Computed values

We ran DFT-PBE on the YAuGe(11-20) surface in P6₃mc, no. 186 (6.7-Å-thick slab) and found that its electron work function is 4.18 eV.
We ran DFT-PBE on vanadium on the hafnium site (next to 4 N and 2 O) in Hf₅N₅O₂ in C2/m, no. 12 (sublattice concentration 1/15) and found that its unit cell dimension a is 10.38 Å, its unit-cell parameter b is 3.071 Å, its lattice constant c is 9.123 Å, its avg. dopant–NN distance (6 neighbors) is 2.139 Å and its ΔV_atom/V_atom is -1.182 %.